With r²SCAN+rVV10, we obtain for Bi₄F₂OSr₈ (I4/mmm, #139) a ρ of 5.95 g/cc, a formation energy with respect to competing phases of 18 meV atom⁻¹ and a cohesion energy of 4.06 eV atom⁻¹.
With r²SCAN, we obtain for N₇Sc₆Zr₂ (Fm3̄m, #225) a ρ of 4.93 g/cc, a formation energy with respect to competing phases of 25 meV atom⁻¹, a cohesion energy of 6.61 eV atom⁻¹ and a D(E_F) of 0.24 per eV per atom.
Calculations on BrO₄ThV (C2/m, #12) with r²SCAN+rVV10 yield a ρ of 5.72 g/cc, a formation energy with respect to competing phases of -46 meV atom⁻¹ and a cohesion energy of 6.50 eV atom⁻¹.
With r²SCAN, we obtain for AuS₂Sc (R3̄m, #166) a ρ of 5.59 g/cc, a formation energy with respect to competing phases of 24 meV atom⁻¹ and a cohesion energy of 4.73 eV atom⁻¹.
Calculations on BaO₆Sr₅ (C2/m, #12) with r²SCAN yield a ρ of 5.20 g/cc, a formation energy with respect to competing phases of 16 meV atom⁻¹ and a cohesion energy of 5.26 eV atom⁻¹.
With r²SCAN, we obtain for Al₂CaO₄ (P2₁/m, #11) a ρ of 3.63 g/cc, a formation energy with respect to competing phases of -11 meV atom⁻¹ and a cohesion energy of 6.27 eV atom⁻¹. When Al2CaO4 (P21/c) is measured, the density is 2.98 g/cm³.
With r²SCAN+rVV10, we obtain for Bi8Sb (P-3m1) a ρ of 9.94 g/cc, a formation energy with respect to competing phases of 57 meV atom⁻¹, a cohesion energy of 2.52 eV atom⁻¹ and a D(E_F) of 0.61 per eV per atom.
Calculations on ZnIn (P63/mmc) with r²SCAN+rVV10 yield a ρ of 7.24 g/cc, a formation energy with respect to competing phases of 23 meV atom⁻¹, a cohesion energy of 2.14 eV atom⁻¹ and a D(E_F) of 0.29 per eV per atom.
With r²SCAN, we obtain for Sm5Mg14Bi5 (P4/mmm) a ρ of 5.53 g/cc, a formation energy with respect to competing phases of 46 meV atom⁻¹ and a D(E_F) of 0.35 per eV per atom.
Calculations on Ag₂Bi₄CO₉ (Fmm2, #42) with optB86b-vdW yield a ρ of 8.47 g/cc and a formation energy with respect to competing phases of 35 meV atom⁻¹.
Calculations on CoNi3Si8 (I4/mmm) with r²SCAN yield a ρ of 4.99 g/cc, a formation energy with respect to competing phases of -6 meV atom⁻¹, a cohesion energy of 5.07 eV atom⁻¹ and a D(E_F) of 0.12 per eV per atom.
Calculations on Al₅HfSiZr (Pmma, #51) with r²SCAN yield a ρ of 5.30 g/cc, a formation energy with respect to competing phases of 74 meV atom⁻¹, a cohesion energy of 4.74 eV atom⁻¹ and a D(E_F) of 0.23 per eV per atom.
Calculations on B₂Co₃Ho (P6/mmm, #191) with r²SCAN yield a ρ of 9.50 g/cc, a formation energy with respect to competing phases of 14 meV atom⁻¹ and a D(E_F) of 0.31 per eV per atom.
With r²SCAN+rVV10, we obtain for Cu₅Rb₃Se₅ (P4/nmm, #129) a ρ of 5.51 g/cc, a formation energy with respect to competing phases of 35 meV atom⁻¹, a cohesion energy of 3.47 eV atom⁻¹ and a D(E_F) of 0.51 per eV per atom.
Calculations on CY (C2/m, #12) with r²SCAN+rVV10 yield a ρ of 4.68 g/cc, a formation energy with respect to competing phases of 107 meV atom⁻¹, a cohesion energy of 6.40 eV atom⁻¹ and a D(E_F) of 0.48 per eV per atom.
Calculations on Ni₂Se₄Th (I4₁/a, #88) with r²SCAN yield a ρ of 7.34 g/cc, a formation energy with respect to competing phases of 110 meV atom⁻¹ and a cohesion energy of 4.59 eV atom⁻¹.
With r²SCAN, we obtain for CuB2P5 (I-42m) a ρ of 3.50 g/cc, a formation energy with respect to competing phases of 176 meV atom⁻¹ and a cohesion energy of 4.30 eV atom⁻¹.
Calculations on CaCuAg5 (I-4m2) with GGA-PBEsol yield a ρ of 8.46 g/cc, a formation energy with respect to competing phases of 59 meV atom⁻¹ and a D(E_F) of 0.32 per eV per atom.
With r²SCAN+rVV10, we obtain for F₂NbO₂Tl (Pc, #7) a ρ of 6.67 g/cc, a formation energy with respect to competing phases of -6 meV atom⁻¹ and a cohesion energy of 5.51 eV atom⁻¹.
Calculations on AsSSc (P3m1, #156) with r²SCAN yield a ρ of 3.93 g/cc, a formation energy with respect to competing phases of 105 meV atom⁻¹, a cohesion energy of 4.75 eV atom⁻¹ and a D(E_F) of 0.28 per eV per atom.
Calculations on B₃BeNi₄W₄ (Pm, #6) with r²SCAN yield a ρ of 13.47 g/cc, a formation energy with respect to competing phases of 40 meV atom⁻¹, a cohesion energy of 6.40 eV atom⁻¹ and a D(E_F) of 0.45 per eV per atom.
With r²SCAN, we obtain for tetragonal ReSi₂ a ρ of 10.29 g/cc, a formation energy with respect to competing phases of 238 meV atom⁻¹, a cohesion energy of 5.72 eV atom⁻¹ and a D(E_F) of 0.40 per eV per atom. In the lab, ReSi2 (I4/mmm) shows a density of 10.66 g/cm³ (tetragonal).
Calculations on Cs₄Cu₆O₅ (P6₃/m, #176) with r²SCAN+U yield a ρ of 4.96 g/cc and a formation energy with respect to competing phases of 43 meV atom⁻¹.
Calculations on NaCoAs (P4/nmm) with r²SCAN yield a ρ of 4.98 g/cc, a formation energy with respect to competing phases of 19 meV atom⁻¹, a cohesion energy of 3.22 eV atom⁻¹ and a D(E_F) of 0.64 per eV per atom.